Calculated properties

Crystal & Space group & Theory & Theoretical band gap [eV] \\
\hline
Ag2 Mg1 S4 Sn1 & P4̄2m & DFT (LDA) & 0.38 \\
SnHg4Se5 & I-4 & hybrid DFT (HSE06) & 1.12 \\